Simulation summary

crystal	space group	case	method	remark	result
titanium diantimonide	I4/mcm	neutral antimony vacancy, titanium-rich, 24 atoms/cell	SevenNet-0 (machine-learned potential)	-	formation energy 0.54 eV
LaCo2Ge	R-3m	-	DFT (LDA)	-	unit-cell parameter a 4.042 angstrom; lattice constant c 14.29 angstrom; density ρ 8.117 g/cm^3; average nearest-neighbour interatomic distance 2.448 angstrom; closest atom–atom distance 2.357 angstrom
ZrSSe	P3m1	sheet, 3 layers	DFT (LDA)	-	cleaving energy 0.27 J/m2
Ag	Fm-3m	-	PBE+D3(BJ)	doubtful	near-Fermi-level density of states (DOS, window half-width ≈ 0.4 eV) 0.264 states/eV per atom
1T-tin(IV) sulfide	-	ultrathin sheet, 2-layer slab	rev-vdW-DF2	-	cleaving energy 0.29 J/m2
GaAlNP	P3m1	-	DFT (PBEsol)	doubtful	G_Hill 50.08 GPa; aggregate Young's modulus Y (VRH) 131.7 GPa; C11 178.5 GPa; C12 99.37 GPa; C13 72.21 GPa; C33 222.5 GPa
NbSi2	P3112	Hf substituting for Nb, 1 in 9	DFT (PBE)	-	near-Fermi-level density of states (DOS, window half-width ≈ 0.4 eV) 0.302 states/eV per atom
ZrNb2	Fmmm	(010) surface, 19.7 Å slab	revPBE	doubtful: it includes the strain energy of another functional's geometry	E_surf 1.73 J/m2